We ran DFT (PBEsol) on the calcium rhenium beryllium boride Ca2Re8BeB7 in P1 and found that its density ρ is 11.96 g/cm3, its energy relative to competing phases is 75 meV per atom and its total density of states (TDOS) at EF is 0.42 per eV per atom.
When a (01-18)-oriented surface of (As2)(S6)2(As4O6)2 in R-3m is calculated with r²SCAN+rVV10, the surface energy is 0.14 J m⁻².
When the calcium tin telluride CaSn4Te5 in Imm2 (temperature: 600, bands: hse06, carriers: holes, doping: 19) is calculated with AMSET without the carriers' screening of phonons (r²SCAN's bands fitted to HSE06's, with spin-orbit coupling), the polar optical phonon (POP) fraction of intrinsic hole scattering at 600 K is 90 %, the 1/τ_POP (holes, pure crystal, 600 K) is 49.6 per ps and the p-type Seebeck coefficient S (10¹⁹ cm⁻³, 600 K, AMSET) is 238 μV/K.
We ran r2SCAN meta-GGA on Ba2La2TiNb2O12 in R-3 and found that its mean atomic volume is 13.7 Å³ per atom.
We ran r²SCAN+rVV10 on InAlTe2I2 in Pc and found that its magnetic moment is 0.00 μ_B/atom.
When Al7O3(PO4)5 in P1 is calculated with HSE06 hybrid DFT, the calculated VBM–CBM gap is 7.18 eV.
When RhSiTe in P2_1/c (gap: own, wavelength: 2000, thickness: 500) is calculated with r²SCAN with independent particles and HSEsol's gap, at 2000 nm, the index of refraction at λ = 2000 nm (if hν is below the direct bandgap) is 4.31 and the double refraction at 2000 nm (if that is longer than the direct-gap wavelength) is 0.522.
When the lithium silver telluride Li4Ag2Te3 in P-3m1 is calculated with r²SCAN+D4 with the gap of HSE06, with independent particles, the film k at 193 nm is 2.45 and the real part of the film's complex refractive index at 193 nm is 1.74.